DFT results

Compound & Symmetry & Case & Method & Remark & Result & experimental value \\
\hline
Cu2TlTe2 & I4/mmm & neutral Cu-on-Tl antisite, 25-atom cell & PBEsol & - & density of states within about 0.4 eV of the Fermi level 0.369 states/eV per atom & - \\
Sb2Se2Te & - & neutral V(Se) in a sheet, 35-atom cell & HSE06@PBE & - & ionization energy 5.09 eV & - \\
2H-WSSe & - & sheet, 1 layer & LDA & doubtful & electron affinity 3.49 eV & - \\
Rb2ZrF6 & P-3m1 & - & PET-MAD-S 1.6 (machine-learned potential) & - & energy of formation -3.71 eV/atom & - \\
Y2PCl3 & P4/mmm, #123 & neutral V(P), 24-atom cell & PBEsol & doubtful & density of states within about 0.4 eV of the Fermi level 0.210 states/eV per atom & - \\
YNbO4 (yttrium niobium oxide) & P2_1, #4 & - & HSE06@PBE & - & calculated widest gap near the Fermi level 4.662 eV; calculated gap between filled and empty levels 4.662 eV & YNbO4 (C2/c): optical gap = 4.3 eV (luminescence excitation spectrum) \\
ZrSnSe4 & - & sheet & LDA & - & density of states within about 0.4 eV of the Fermi level 0.217 states/eV per atom & - \\
fluorite-type Sn2Pt(111) & - & 11.3 Å film & PBEsol & - & work function 4.14 eV & - \\